[r2SCAN] Co3Ir2Pt [P3m1]: maximum on-site magnetic moment = 2.19 Bohr magnetons, magnetic polarization J = 0.00 T, abs(P(EF)) = 0.00 %, energy gain of the FM state over the most stable alternative spin configuration = -13 meV per magnetic atom
[r2SCAN] CoIr3Tc4 [Amm2, orthorhombic]: maximum on-site magnetic moment = 1.28 Bohr magnetons, magnetic polarization J = 0.00 T, abs(P(EF)) = 0.00 %, energy gain of the FM state over the most stable alternative spin configuration = -37 meV per magnetic atom
[r²SCAN+U+rVV10] Cr4Fe2O15 [C2, monoclinic]: maximum on-site magnetic moment = 3.89 Bohr magnetons, magnetic polarization J = 0.00 T, energy gain of the FM state over the most stable alternative spin configuration = -3 meV per magnetic atom
[r2SCAN] Mn2Co5Si12 [P4/mmm]: maximum on-site magnetic moment = 3.04 Bohr magnetons, magnetic polarization J = 0.00 T, abs(P(EF)) = 0.00 %, energy gain of the FM state over the most stable alternative spin configuration = -5 meV per magnetic atom
[r²SCAN+U] NiV2O6 [P-1] (remark: the magnetic order is undecided): maximum on-site magnetic moment = 1.67 Bohr magnetons, magnetic polarization J = 0.24 T, energy gain of the FM state over the most stable alternative spin configuration = -1 meV per magnetic atom
[r²SCAN+rVV10] Bi23MoAs7Te24Se [Cm] (remark: the magnetic order is undecided): maximum on-site magnetic moment = 2.10 Bohr magnetons, magnetic polarization J = 0.02 T, abs(P(EF)) = 10 %, energy gain of the FM state over the most stable alternative spin configuration = 1 meV per magnetic atom
[r²SCAN+U] FeGeK2O9Si2 [P-1, triclinic]: maximum on-site magnetic moment = 3.53 Bohr magnetons, magnetic polarization J = 0.00 T, energy gain of the FM state over the most stable alternative spin configuration = -6 meV per magnetic atom
[r²SCAN+U] Co3F6O6Sb4 [R3, rhombohedral]: maximum on-site magnetic moment = 2.63 Bohr magnetons, magnetic polarization J = 0.00 T, energy gain of the FM state over the most stable alternative spin configuration = -31 meV per magnetic atom
[r2SCAN] AuMnPt [Imm2, orthorhombic]: maximum on-site magnetic moment = 4.07 Bohr magnetons, magnetic polarization J = 0.00 T, abs(P(EF)) = 0.00 %, energy gain of the FM state over the most stable alternative spin configuration = -80 meV per magnetic atom
[r2SCAN] AlMnZr [Cmcm, orthorhombic]: maximum on-site magnetic moment = 3.48 Bohr magnetons, magnetic polarization J = 0.09 T, abs(P(EF)) = 25 %, energy gain of the FM state over the most stable alternative spin configuration = -24 meV per magnetic atom
[r²SCAN+rVV10] Ba2Ga12La5Sr [Pmm2, orthorhombic]: maximum on-site magnetic moment = 0.13 Bohr magnetons, magnetic polarization J = 0.02 T, abs(P(EF)) = 0.00 %
[r2SCAN] Pb3BiIr4O14 [C2/m] (remark: the magnetic order is undecided): maximum on-site magnetic moment = 0.10 Bohr magnetons, magnetic polarization J = 0.03 T, abs(P(EF)) = 7 %, energy gain of the FM state over the most stable alternative spin configuration = 2 meV per magnetic atom